Simulation summary

When SrZn2Al3 (P6/mmm) is calculated with DFT-r2SCAN, the ε2 at 0.5 eV excluding the intraband (Drude) term is 73, the ε2 at 0.75 eV excluding the intraband (Drude) term is 54, the ε2 at 1 eV excluding the intraband (Drude) term is 33, the ε2 at 1.25 eV excluding the intraband (Drude) term is 21, the ε2 at 1.5 eV excluding the intraband (Drude) term is 21 and the ε2 at 2 eV excluding the intraband (Drude) term is 26.
We ran DFT-r2SCAN on Cu1 Ga2 Ru1 (Cmme) and found that its ε2 at 3 eV excluding the intraband (Drude) term is 18 and its ε2 at 5 eV excluding the intraband (Drude) term is 12.
We ran DFT-r2SCAN on Mg7In4 (P-6m2) and found that its ε2 at 3 eV excluding the intraband (Drude) term is 9.8 and its ε2 at 5 eV excluding the intraband (Drude) term is 1.5.
We ran DFT-r2SCAN on Ag1 Mg3 Sr4 (P4/mmm) and found that its ε2 at 0.5 eV excluding the intraband (Drude) term is 69, its ε2 at 0.75 eV excluding the intraband (Drude) term is 21, its ε2 at 1 eV excluding the intraband (Drude) term is 10, its ε2 at 1.25 eV excluding the intraband (Drude) term is 6.3, its ε2 at 1.5 eV excluding the intraband (Drude) term is 5.3 and its ε2 at 2 eV excluding the intraband (Drude) term is 11.
We ran DFT-r2SCAN on CuZr4S8 (F-43m) and found that its ε2 at 0.5 eV excluding the intraband (Drude) term is 1.4, its ε2 at 0.75 eV excluding the intraband (Drude) term is 0.60, its ε2 at 1 eV excluding the intraband (Drude) term is 0.97, its ε2 at 1.25 eV excluding the intraband (Drude) term is 1.7, its ε2 at 1.5 eV excluding the intraband (Drude) term is 1.4 and its ε2 at 2 eV excluding the intraband (Drude) term is 8.8.
We ran DFT-r2SCAN on B2 C1 La1 Rh2 (I4/mmm) and found that its ε2 at 3 eV excluding the intraband (Drude) term is 14 and its ε2 at 5 eV excluding the intraband (Drude) term is 5.1.
When Rh1 Ru1 Sc2 (P4/mmm) is calculated with DFT-r2SCAN, the ε2 at 3 eV excluding the intraband (Drude) term is 10 and the ε2 at 5 eV excluding the intraband (Drude) term is 14.
When Cu3 Pt2 Zn4 (C2/m) is calculated with DFT-r2SCAN, the ε2 at 3 eV excluding the intraband (Drude) term is 7.2 and the ε2 at 5 eV excluding the intraband (Drude) term is 6.8.